Computed values

Task: estimate the optB88-vdW//rev-vdW-DF2 result for the reaction CH2NH2* → CH2* + NH2* on Al-terminated D023-ZrAl3(110) (remark: not checked against measurements).
Answer: ΔE of reaction with adsorbates at infinite separation -1.27 eV

Q: What does HSE06 on r2SCAN geometries give for heavily doped BAs (F-43m) with 1.56% substitution of B by Ge ([Ge] = 5.7×10²⁰ cm⁻³) (periodic dopants in the neutral charge state, lattice vectors of the r2SCAN-relaxed undoped host, spin-orbit effects omitted) (remark: this method missed its lab check)?
A: The calculated electron-induced band gap change in the pristine host (jellium model, equal carrier density) is -0.019 eV, the optical mass m$_{opt}$ with the donors replaced by host atoms and jellium at the same free-electron count is 0.323 m_0 and the unscreened Drude plasma energy with the dopants replaced by jellium at the same free-electron density is 1.56 eV.